First-principles data

Mg2Cd3STe4 in Imm2 by r2SCAN -> formation enthalpy -0.82 eV per atom
CaPd2Zn2 in I4/mmm, neutral Zn vacancy (4-fold site), 30-atom cell by r2SCAN -> D(E) averaged from about 0.4 eV below to about 0.4 eV above EF 0.306 states/eV per atom
(010)-oriented monoclinic CuAlSeTe surface in Cc, 8.2 Å slab by HSE06 -> surface energy 0.38 J m-2
(11-20)-oriented rhombohedral LaYP2 surface in R-3m, 10.2 Å slab by r2SCAN -> work function 3.53 eV
(11-20)-oriented rhombohedral RuCuZn2 surface in R-3m, 13.4 Å slab by r²SCAN+D3(BJ) (remark: doubtful: it includes the strain energy of another functional's geometry) -> surface energy 2.16 J m-2
(110)-oriented cubic InNiSb surface in F-43m, 4.4 Å slab by r2SCAN -> mean distance to the closest neighbouring atom 2.583 angstrom, film thickness (nucleus to nucleus) 2.349 angstrom, smallest interatomic separation 2.571 angstrom
rhombohedral Po (polonium) in R-3m, (0001)-oriented surface, 12.6 Å slab by r2SCAN -> work function 4.55 eV
(0001)-oriented rhombohedral VMo4 surface in R-3m, 17.9 Å slab by mBEEF -> D(E) averaged from about 0.2 eV below to about 0.2 eV above EF 0.710 states/eV per atom
rhombohedral Ca4RhAu3 in R-3m by MACE-MPA-0 (machine-learned potential) -> K0 50 GPa
monoclinic Mg2Cd3Se2Te3 in Cm, Li_i⁰, pure-element reservoirs, 30-atom supercell by PBEsol+D3(BJ) (remark: doubtful: it includes the strain energy of another functional's geometry) -> defect formation energy -0.01 eV
trigonal AlNbCN in P3m1, Al_C⁰, 36-atom host supercell by HISS -> D(E) averaged from about 0.4 eV below to about 0.4 eV above EF 0.249 states/eV per atom
RbNaMg2Bi2 in P4mm by LDA -> V/N 31.4 Å³ per atom
Au3Sn4, (100) slab, film thickness ~8 Å, plane indexed on the ordered lattice, Ge replacing the outermost Sn atoms by PBEsol -> computed energy gap 0.00 eV
orthorhombic MgPd6Zn5 in Cmmm by vdW-DF3-opt1 (remark: doubtful: it includes the strain energy of another functional's geometry) -> formation enthalpy -0.61 eV per atom
Ga4AlN2P3, (11-20) film, about 7 Å thick (on the ordered crystal's own axes) by PBEsol -> length of lattice vector a 6.214 angstrom, unit-cell parameter b 14.90 angstrom, mean distance to the closest neighbouring atom 2.059 angstrom, thickness d from the bottommost to the topmost atom 6.389 angstrom
HfZr4Zn5 in P4/mmm, (110) surface, 4.6 Å film by PBEsol (remark: doubtful: this method may have relaxed the cell to another structure than the given one) -> surface energy 1.92 J m-2
cubic W6PtAl in Pm-3 by HSE06 (remark: doubtful: it includes the strain energy of another functional's geometry) -> formation enthalpy -0.04 eV per atom
tetragonal Ag2TaNbO6 in P4/mmm by HSE06 -> enthalpy of mixing ΔH_mix from the Pm-3m end members AgTaO3 and AgNbO3 0.360 meV atom⁻¹
cubic PtZn7 in Fm-3m by HSE06 -> formation enthalpy -0.20 eV per atom
(100)-oriented tetragonal SrCu2AsSb surface in P4/nmm, 6.6 Å slab by r2SCAN -> work function 4.08 eV
Ga3PAs2 in C2, (100) surface, 17.8 Å film by vdW-DF-cx (remark: doubtful: it includes the strain energy of another functional's geometry) -> surface energy 0.88 J m-2
tetragonal K2VFCl4 in P4/mmm, v_F⁰, pure-element reservoirs, 32-atom supercell by SOGGA (remark: doubtful: it includes the strain energy of another functional's geometry) -> defect formation energy 4.98 eV
monoclinic PtGaS in P21 by OFR2 (remark: doubtful: the gap is so narrow that the bands may be inverted) -> harmonic mean of the directional hole effective masses 0.268 m₀
AgSn2As3 in Cc, Ge substituting for As (site 1 of 3), 1 in 18 by r2SCAN -> length of lattice vector a 7.386 angstrom, unit-cell parameter b 12.92 angstrom, c 7.368 angstrom, average of the 4 shortest interatomic distances from the doping site 2.618 angstrom, volume change per atom -0.135 %